Formula & Symmetry & Theory & Result \\
\hline
AuPd$_3$Te$_6$ & R3 & r2SCAN+rVV10 & average partial charge on palladium by Bader partitioning -0.15 e; average partial charge on gold by Bader partitioning -0.24 e; average partial charge on tellurium by Bader partitioning 0.11 e \\
C$_{24}$H$_{26}$Cd$_2$N$_4$O$_{10}$ & P$\bar{1}$ & r2SCAN+rVV10 & average partial charge on nitrogen by Bader partitioning -1.35 e; average partial charge on hydrogen by Bader partitioning 0.18 e; average partial charge on cadmium by Bader partitioning 1.36 e; average partial charge on carbon by Bader partitioning 0.44 e; average partial charge on oxygen by Bader partitioning -1.26 e \\
C$_2$CrFeLa & I$\bar{4}$m2 & DFT (r2SCAN) & average partial charge on lanthanum by Bader partitioning 1.48 e; average partial charge on chromium by Bader partitioning 1.06 e; average partial charge on iron by Bader partitioning 0.53 e; average partial charge on carbon by Bader partitioning -1.53 e \\
Al$_3$AuBa$_2$Ga$_4$ & P$\bar{4}$m2 & DFT (r2SCAN) & average partial charge on barium by Bader partitioning 1.19 e; average partial charge on gold by Bader partitioning -1.02 e; average partial charge on gallium by Bader partitioning -0.89 e; average partial charge on aluminum by Bader partitioning 0.73 e \\
Rh7Te & Fm-3m & DFT (r2SCAN) & average partial charge on rhodium by Bader partitioning -0.08 e; average partial charge on tellurium by Bader partitioning 0.57 e \\
Ce$_2$CuNi$_3$Si$_4$ & P$\bar{4}$m2 & DFT (r2SCAN) & average partial charge on cerium by Bader partitioning 1.53 e; average partial charge on nickel by Bader partitioning -0.75 e; average partial charge on copper by Bader partitioning -0.36 e; average partial charge on silicon by Bader partitioning -0.11 e \\
MgTe & Cmcm & r2SCAN+rVV10 & average partial charge on magnesium by Bader partitioning 1.60 e; average partial charge on tellurium by Bader partitioning -1.60 e \\
Péligot's salt (ClCrKO$_3$) & - & DFT (r2SCAN) & average partial charge on potassium by Bader partitioning 0.90 e; average partial charge on chromium by Bader partitioning 2.10 e; average partial charge on chlorine by Bader partitioning -0.52 e; average partial charge on oxygen by Bader partitioning -0.83 e \\